First-principles data

## free-standing HfO2 slab (parent phase: polar orthorhombic Pca21, orientation: (101), cation layers: 8), polar axis c, with 2 × (F⁻ added on the positive face and O replaced by F on the negative face) per 36 Å² cell
r²SCAN+rVV10 results
remark: not checked against measurements; it may have no barrier to the lower form; only metastable
mean F–cation bond distance, F with 3 cation neighbors, film interior: 2.26 angstrom
mean Bader partial charge of 3-fold cation-coordinated F in the film interior: -0.80 e

## α-cristobalite SiO2(101) surface with 4.9 single silanol groups per nm², band of the wag of OH2 bonded to Mg (mixed with the rock of OH2 bonded to Mg; skeletal bend at Si bonded to four O; one mode per cell) at the reacting site before the step Mg-O-H* + Hf(NMe2)4 → Mg-O-Hf(NMe2)3* + HNMe2 (earlier: MgCp2 binds at O-H and loses Cp as CpH, then H2O replaces the grafted group's Cp with OH, releasing CpH), 1.6 nm² cell
r²SCAN+rVV10 results
remark: not checked against measurements; other bonds also changed, which the equation doesn't show
absolute IR intensity A per cell (E-field perpendicular to the surface): 27 km/mol

## wurtzite aluminum nitride, H–B complex (H_i–B_Al), net spin 0 μB at charge +1 and 1 μB at charge 0
r²SCAN + one-dimensional multiphonon theory with HSE06 coupling results
remark: one charge is never the lowest (negative U); other routes probably dominate; such values missed their lab check badly, and real capture can be far faster
σn (direct multiphonon, 300 K, q = +1): 4.6e-15 cm²
σp(T = 300 K) for direct multiphonon capture of a hole at a defect of charge 0: 5.5e-23 cm²

## 4H-silicon carbide, vacancy–As complex (V_Si–As_Si), on the hexagonal site of Si and the quasi-cubic site of Si, net spin 2 μB at charge +1 and 3 μB at charge 0, in a metastable form at charge +1
DD-r²SCAN + one-dimensional multiphonon theory with HSE06 coupling results
remark: the same atoms are lower as another defect; may be a broken-symmetry spin state; the spin is unsure; such values missed their lab check badly, and real capture can be far faster
σp(T = 300 K) for direct multiphonon capture of a hole at a defect of charge 0: 1.2e-17 cm²

## reaction MoCl4(a) + Si(a) → MoCl3(a) + SiCl(a) on Mo/Si-terminated (110) tetragonal MoSi2
harmonic transition-state theory on r²SCAN+rVV10//rev-vdW-DF2 results
remark: the same calculation in rev-vdW-DF2 missed its lab check on barriers
log₁₀(k1/s⁻¹), forward step, per site with θ = 1 for each adsorbed reactant, T = 200 °C: 0.0
log₁₀(k1/s⁻¹), forward step, per site with θ = 1 for each adsorbed reactant, T = 300 °C: 2.4
log₁₀(k1/s⁻¹), forward step, per site with θ = 1 for each adsorbed reactant, T = 400 °C: 4.0
log10 kb (s⁻¹ per site, unit coverages) at 300 °C: 7.0

## β polymorph of Si3N4 with 6.0 NH2 and 6.0 NH per nm² on its (0001) facet, recoil ejection of N from the surface, kick along the outward normal to the N atom, which has 3 N-Si bonds to the surface and lies 2.10 Å below the highest atom, 1.50 nm² cell at 0 K
r²SCAN molecular dynamics results
remark: not checked against measurements; from the kinematics of one elastic head-on hit from behind, so not a sputtering threshold
He ion energy at which the maximum energy transfer equals the threshold recoil energy: 18.5 eV
Ne ion energy at which the maximum energy transfer equals the threshold recoil energy: 13.2 eV
Ar ion energy at which the maximum energy transfer equals the threshold recoil energy: 16.6 eV
Kr ion energy at which the maximum energy transfer equals the threshold recoil energy: 26.0 eV
Xe ion energy at which the maximum energy transfer equals the threshold recoil energy: 36.7 eV
threshold electron energy for knock-on ejection: 75.9 keV

## initially clean m-ZrO2(001) with 2.8 HBr/nm² adsorbed (rearranged structure), 1.07 nm² cell
r²SCAN+rVV10 results
remark: a rebuilt layer, which a real surface needn't reach
q_Br from Bader charge analysis, averaged over added Br with 2 Zr in the first coordination shell: -0.66 e
mean Br-Zr bond distance for added Br coordinated to 2 Zr: 2.806 angstrom

## an intermediate of the gas-phase protolysis IrClF5 + HCl → IrCl2F4 + HF, quartet, whose only reacting bonds are the old Ir-F and the new H-F
ωB97X-D3(BJ) results
scissile Ir–F bond distance: 2.17 angstrom
Ir-F MBO (bond broken on reaction): 0.28
scissile H–Cl bond distance: 1.89 angstrom
H-Cl MBO (bond broken on reaction): 0.24
Ir–Cl separation for the bond created by the reaction: 3.65 angstrom
Mayer bond order of the Ir–Cl bond formed in the reaction: 0.02